First-principles data

[DD-RSH-CAM] luzonite AlGa3As4, Au incorporated on the Al sublattice (Au_{Al}), alloy with ordered site occupancies (remark: a lower state may be missing): most positive stable charge state = 0.00 e
[HSE06] zinc-blende BP in F-43m, Ag interstitial (Ag_{i}) (remark: a lower state may be missing; this method missed its lab check): most positive stable charge state = 1 e, minimum stable charge state = 0.00 e
[r2SCAN+rVV10 with HSE06 band edges] AlSb, K incorporated on the Al sublattice (K_{Al}): most positive stable charge state = 0.00 e, minimum stable charge state = -2 e
[r2SCAN+rVV10 with HSE06 band edges] Al4Sb3As in P-43m, Hf incorporated on the Al sublattice (Hf_{Al}), alloy with ordered site occupancies (remark: a further charge may be stable; this method missed its lab check): most positive stable charge state = 1 e, minimum stable charge state = 0.00 e
[r2SCAN with HSE06 band edges] C40 MoSi2, Mn interstitial (Mn_{i}) (remark: a lower state may be missing; a further charge may be stable; this method missed its lab check): most positive stable charge state = 0.00 e
[r2SCAN with HSE06 band edges] Al3InAs4 in P-43m, Ti incorporated on the In sublattice (Ti_{In}), alloy with ordered site occupancies (remark: this method missed its lab check): most positive stable charge state = 1 e, minimum stable charge state = -1 e
[DD-RSH-CAM] Zn4SeS3 in P-43m, Fe incorporated on the Zn sublattice (Fe_{Zn}), alloy with ordered site occupancies (remark: this method missed its lab check): most positive stable charge state = 1 e, minimum stable charge state = 0.00 e
[r2SCAN+rVV10 with HSE06 band edges] InSb, Ag interstitial (Ag_{i}) (remark: a lower state may be missing; this method missed its lab check): most positive stable charge state = 1 e, minimum stable charge state = 0.00 e